First-principles data

At the LDA level, KTlCl₂ (R-3m) shows a formation energy of -1.58 eV per atom.
At the LDA level, FeCo₄Pt (F-43m) (remark: doubtful: it includes the strain energy of another functional's geometry) shows a formation energy of 0.09 eV per atom.
According to PBEsol, NaIn₂Br₃ (Immm) has a formation energy of -1.00 eV per atom.
At the r²SCAN level, HfVSi (P-62m) shows a formation energy of -0.70 eV per atom.